DFT results

The reaction MoCp2H2 → MoH(C5H5)2* + H* (MoCp2H2 = bis(cyclopentadienyl)dihydridomolybdenum) on hydroxylated monoclinic ZrO2(-111), with 4.5 bridging OH per nm² (1.33 nm² cell) was studied in r²SCAN+rVV10, where its Mo-O distance at the transition state (a bond that the reaction forms) equals 2.67 Å, its H-Zr distance at the transition state (a bond that the reaction forms) equals 2.11 Å, its Mo-H distance at the transition state (a bond that the reaction breaks) equals 2.61 Å and its lower bound on the transition state's imaginary frequency equals 293 cm-1.
Within r²SCAN+rVV10, the reaction Mo(CO)6 → Mo(CO)5* + CO on OH-covered wurtzite CoO(0001) (5.7 bridging OH/nm²) as a model for the native oxide on Co (1.40 nm² cell) is found to have a Mo-O distance at the transition state (a bond that the reaction forms) of 2.70 Å, a Mo-C distance at the transition state (a bond that the reaction breaks) of 2.50 Å, a lower bound on the transition state's imaginary frequency of 67 cm-1 and a zero-point correction to the transition-state energy (relative to the separated reactants) of -0.02 eV.